Computed values

a bilayer of SnSSe (S-Sn-Se from the bottom) on GaSe in AbbA AbC stacking, sites lettered from the bottom, anions in capitals, strained to a common lattice by DFT-LDA (remark: not checked against measurements) → ΔE_stack (reference: AbbA BcA) 75.28 meV per unit cell, vertical distance between the nearest atomic planes of adjacent layers 3.706 Å, dipole potential step (upper vacuum relative to lower vacuum) 238.7 mV
bilayer of HfSSe (Se-Hf-S from the bottom) on GaSe midway between AbbA BcA and AbbA CaB stacking, stacking order: bottom → top, anions: uppercase, in-plane lattices: strained to match by rev-vdW-DF2 (remark: not checked against measurements; sensitive to the choice of valence shells) → ΔE_stack (reference: AbbA BcA) 19.35 meV per unit cell, vertical distance between the nearest atomic planes of adjacent layers 3.262 Å